RaSn3O4 (P-62c); HSE06; calculated Eg: 2.60 eV